Computed values

compound & space group & system & functional & result \\
\hline
PbH$_{4}$ & C2/c & external pressure of 1 GPa & HSE06+D3 & computed E$_{g}$^dir 5.173 eV \\
ordered BeBr$_{1.5}$I$_{0.5}$ & Cm & - & DFT (LDA) & computed E$_{g}$^dir 4.922 eV \\
Rb2SrZn2S4 & C2/m & on the lattice of Rb2CaZn2S4 & revM11 & computed E$_{g}$^dir 8.374 eV \\
Bi$_{4}$Ti$_{3}$O$_{12}$ & I4/mmm & external pressure of 7.5 GPa & LDA+U & computed E$_{g}$^dir 2.553 eV \\
Sr4MgZnSb4 & Cm & +1.5% biaxial strain in the (001) plane & DFT-HSE06 & computed E$_{g}$^dir 1.236 eV \\
Cd$_{2}$GaBiO$_{6}$ & R3 & - & DFT-HSE06 & computed E$_{g}$^dir 1.478 eV; directional harmonic mean hole mass ⟨1/m$_{h}$*⟩⁻¹ 2.228 mₑ \\
PbRuO$_{3}$ & P2$_{1}$/m & - & DFT-HSE06 & computed E$_{g}$^dir 1.362 eV; modulus of rigidity (Hill average) 34.77 GPa; Hill-averaged Young's modulus 89.97 GPa; Poisson's ratio from the Hill-averaged bulk and shear moduli 0.294; longitudinal wave velocity of the polycrystalline aggregate 3.679 km/s; transverse wave speed c$_{T}$ in a polycrystalline solid 1.988 km/s \\
Cd$_{3}$S$_{2}$Te & Cm & biaxially strained by +4.5% in the (001) plane & mTASK & computed E$_{g}$^dir 2.068 eV \\